The neutral Ge vacancy (V_Ge) (site 2 of 3) in ordered Si₀.₅Ge₀.₅ (space group P-6m2) (periodic cell with 36 atoms) was studied in SCAN (remark: doubtful: the moment doesn't fit the electron count, so bands are partly filled on this k-mesh), where its net spin moment of the cell equals 0.765 μB and its largest spin moment on one atom equals 0.151 μB.
Within DD-RSH-CAM, the neutral Ga vacancy (V_Ga) (site 3 of 3) in ordered In₀.₃₇₅Ga₀.₆₂₅N (space group Cm) (periodic cell with 32 atoms) (remark: doubtful: the moment doesn't fit the electron count, so bands are partly filled on this k-mesh) is found to have a net spin moment of the cell of 2 μB and a largest spin moment on one atom of 0.613 μB.
Neutral antisite Co on the Cu sublattice (Co_Cu) (next to 8 Al, 5 Cu and 1 Ru) in Ru₂CoCu₂Al₅ intermetallic (space group P4mm) (periodic cell with 40 atoms) was studied in r2SCAN+rVV10 (remark: doubtful), where its net spin moment of the cell equals 3.133 μB and its largest spin moment on one atom equals 1.097 μB.
H substituting for O (site 1 of 3) in thortveitite-type Ca2As2O7 (space group C2/m) (1 in 21) was studied in r2SCANh, where its net spin moment of the cell equals 1 μB and its largest spin moment on one atom equals 0.166 μB.
Within LDA, a Zr-on-La substitution (Zr_La) in potassium actinium lanthanum sulfide K₂AcLaS₄ (space group P2/m) (1 out of 4) (remark: doubtful: the moment doesn't fit the electron count, so bands are partly filled on this k-mesh) is found to have a net spin moment of the cell of 0.506 μB and a largest spin moment on one atom of 0.208 μB.
The neutral Rb vacancy (V_Rb) (13-fold site) in Rb₅CoTeO₂ (space group P4/mmm) (periodic cell with 36 atoms) was studied in r2SCAN+rVV10, where its net spin moment of the cell equals 9 μB and its largest spin moment on one atom equals 1.978 μB.
Within EV93, Cr substituting for Sn in 2H-SnS2 (space group P-3m1) (1 in 9) (remark: doubtful) is found to have a net spin moment of the cell of 2.073 μB.
Within r2SCAN+D3(BJ), a Sb-on-S substitution (Sb_S) in GaSF (space group Pnnm) (1 out of 8) is found to have a net spin moment of the cell of 1 μB and a largest spin moment on one atom of 0.341 μB.
Within r²SCAN, the neutral As vacancy (V_As) (site 1 of 6) in ordered GaP₀.₂₅As₀.₇₅ (space group P3m1) (periodic cell with 48 atoms) (remark: doubtful: the moment doesn't fit the electron count, so bands are partly filled on this k-mesh) is found to have a net spin moment of the cell of 0.875 μB and a largest spin moment on one atom of 0.107 μB.
A Ga-on-Ge substitution (Ga_Ge) in strontium orthogermanate (space group Fddd) (1 out of 4) was studied in r2SCAN+rVV10, where its net spin moment of the cell equals 1 μB and its largest spin moment on one atom equals 0.189 μB.
Within GGA-PBEsol, Te substituting for I in a sheet of RhClI2 (1 in 16) is found to have a net spin moment of the cell of 1 μB and a largest spin moment on one atom of 0.326 μB.
O substituting for F (site 2 of 6) in Ag3SbF12 (space group P-1) (1 in 24) was studied in r²SCAN, where its net spin moment of the cell equals 1 μB and its largest spin moment on one atom equals 1.010 μB.
Within GGA-PBEsol, a Sb-on-Te substitution (Sb_Te) (next to 3 Hg and 1 Zn) in ordered Hg₀.₅Zn₀.₅S₀.₇₅Te₀.₂₅ (space group Pm) (1 out of 4) (remark: doubtful) is found to have a net spin moment of the cell of 0.182 μB and a largest spin moment on one atom of 0.033 μB.
Within r2SCAN+D3(BJ), a N-on-O substitution (N_O) in calcium copper tin oxide CaCu₃Sn₄O₁₂ (space group Im-3) (1 out of 24) is found to have a net spin moment of the cell of 5 μB and a largest spin moment on one atom of 0.682 μB.
Neutral antisite Li on the Ca sublattice (Li_Ca) in lithium calcium chloride LiCaCl₃ (space group R3c) (periodic cell with 40 atoms) was studied in TASK, where its net spin moment of the cell equals 0.929 μB and its largest spin moment on one atom equals 0.090 μB.
The neutral Sr vacancy (V_Sr) in ordered CsSrP₀.₅As₀.₅ (space group P4mm) (periodic cell with 24 atoms) was studied in r²SCAN, where its net spin moment of the cell equals 2 μB and its largest spin moment on one atom equals 0.354 μB.